DFT results

hexagonal WO3 in P6/mmm / LAK / calculated Eg^dir: 2.023 eV [observed: WO3 (P21/c): smallest direct gap 3.5 eV (direct optical gap, photoelectrochemical)]
Tl2PdF3Br in Amm2, +6.75% shear strain between [001] and [100] / DFT (PBEsol) / harmonic average of the effective mass of holes over crystal directions: 0.866 m0 / E_strained − E_unstrained: 2.133 meV atom⁻¹ / shear stress: 0.456 GPa
MgCdHg2Se4 in P-1, -1.2% biaxial strain in the (010) plane / DFT (r2SCAN) / harmonic average of the effective mass of holes over crystal directions: 0.696 m0 / E_strained − E_unstrained: 1.159 meV atom⁻¹ / average in-plane stress (tensile positive): -0.513 GPa
Sc2STe2 in R-3m, no. 166, biaxial ε∥ = -1.6%, (0001) plane / MGGAC (remark: doubtful: the gap is so narrow that the bands may be crossed or inverted) / calculated Eg^dir: 1.092 eV
TiMo3Se6Te2 in Imm2, at 8 GPa / rev-vdW-DF2 / cell volume per atom: 19.4 Å³/atom
PbZn7S7Se in P3m1 / B3PW91 / calculated Eg^dir: 2.155 eV / median optical excitation energy: 7.097 eV
SrIr2B2 in Fddd, no. 70 / DFT-LDA / DOS near EF (about ±0.2 eV): 0.176 states/eV per atom
Cs3WO8 in I-42m, no. 121 / DFT (r2SCAN) / cell volume per atom: 19.1 Å³/atom
Sc4Te3Se in Cmmm, no. 65, uniaxial strain ∥ [100]: +1.2% / DFT (PBEsol) / cell volume per atom: 23.3 Å³/atom
Ti6CoS2 in P-62m, no. 189 / RPA@r²SCAN / E_f: -0.83 eV/atom
CrZrNbN3 in I4mm, no. 107 / SevenNet-0 (machine-learned potential) / wavenumber of the lowest-lying optical phonon at the Brillouin zone centre (negative if imaginary): 72.70 cm⁻¹
IrCo5Ag2 in Amm2, no. 38 / DFT (r2SCAN) / cell volume per atom: 13.1 Å³/atom
Sc2CoVO6 in R3, no. 146 / DFT (r2SCAN) / crystallographic density Dx: 4.574 g/cc / average nearest-neighbor distance: 1.967 Å / length of lattice vector a: 5.171 Å / length of lattice vector c: 13.91 Å / mean Co-site bond distance (CN = 6): 2.112 Å
AsGaCl6 in R-3 / DFT (r2SCAN) (remark: doubtful) / harmonic average of the effective mass of holes over crystal directions: 1.472 m0
IrTi4Al5 in P4/mmm, no. 123 / DFT (r2SCAN) / cell volume per atom: 15.7 Å³/atom
Al7P2As4Sb in R3m, no. 160, 4 GPa / PET-OMat-S (machine-learned potential) / cell volume per atom: 22.4 Å³/atom
Ag2HgSnS2Se2 in Fmm2, no. 42 / TM / cell volume per atom: 26.0 Å³/atom
LaRuRhPt3 in Imma, no. 74 / SevenNet-l3i5 (machine-learned potential) / wavenumber of the lowest-lying optical phonon at the Brillouin zone centre (negative if imaginary): 41.27 cm⁻¹
WRh2Co in Ama2, no. 40 / DFT (PBEsol) / total magnetic moment per atom: 0.15 μ_B/atom
zirconium monotelluride in P-6m2, no. 187 / DFT-LDA / DOS near EF (about ±0.2 eV): 0.159 states/eV per atom / average band velocity magnitude at EF: 2.992 10⁵ m/s
brownmillerite-type dicalcium aluminate, 2 GPa / rigid-ion Morse (force field) / cell volume per atom: 11.1 Å³/atom
Cs3AuGe4 in Pmmn, no. 59, uniaxial strain ∥ [010]: -0.5% / HSE06@PBE / calculated Eg^dir: 1.421 eV
In3Ga4BP8 in P3m1, no. 156 / DFT (r2SCAN) / crystallographic density Dx: 4.319 g/cc / average nearest-neighbor distance: 2.339 Å / length of lattice vector a: 3.886 Å / length of lattice vector c: 25.92 Å / avg. 1NN shell distance (P site): 2.402 Å
scandium disilicide in I4/mmm, no. 139 / hybrid DFT (HSE06) (remark: doubtful: it includes the strain energy of another functional's geometry) / energy relative to the Cmcm phase: 278.5 meV atom⁻¹
CoNi5 in P4/mmm, no. 123, (001) plane strained biaxially by +1.5%, remaining dimensions unchanged / DFT (PBEsol) / DOS near EF (about ±0.2 eV): 1.427 states/eV per atom / near-EF spin polarization: -76.43 % / largest on-site spin moment: 1.739 Bohr magnetons / E_strained − E_unstrained: 7.398 meV atom⁻¹ / average in-plane stress (tensile positive): 7.116 GPa
TaAg2Al2Ge in I4/mmm, no. 139, same cell size and shape as TaNi2Al2Ge / DFT (r2SCAN) / average nearest-neighbor distance: 2.576 Å / mean Ag-site bond distance (CN = 8): 2.581 Å
chloranil (C6Cl4O2), biaxial ε∥ = +1.5%, (001) plane / GW (G0W0@r²SCAN) / calculated Eg^dir: 4.289 eV
Hf3ZrFe4 in P4/mmm / r²SCAN-L / DOS near EF (about ±0.4 eV): 0.533 states/eV per atom
Ti3Mo2Al in P4/mmm, at 12 GPa / DFT (r2SCAN) / length of lattice vector a: 3.162 Å / length of lattice vector c: 8.963 Å / crystallographic density Dx: 6.718 g/cc / average nearest-neighbor distance: 2.653 Å / minimum distance from Al to its nearest neighbors: 2.732 Å / distance from Al to its farthest first-shell neighbor: 3.162 Å
Ag2CdZn3Ga2S8 in P1, at 8 GPa / DFT (r2SCAN) / harmonic average of the effective mass of holes over crystal directions: 0.560 m0
MgAl2B6 in P6/mmm, no. 191 / DFT (PBEsol) / wavenumber of the lowest-lying optical phonon at the Brillouin zone centre (negative if imaginary): 248.4 cm⁻¹
A15 Ta3Sn, 2 GPa / r²SCAN-L / DOS near EF (about ±0.2 eV): 1.117 states/eV per atom